Simulation summary

Compound; Case; Theory; Remark; Reactive adsorption energy E_ads vs. gas-phase adsorbate (more negative = stronger binding) [eV]
atomic F adsorbed on α-cristobalite SiO2(101) with 4.9 NH2 per nm²; coverage 0.61 per nm², reacted: HF (with H from the surface, unbound); HSE06-D3//r2SCAN+rVV10; "not checked against measurements; the surface is metastable, as it has a lower form; other products may be lower"; -1.63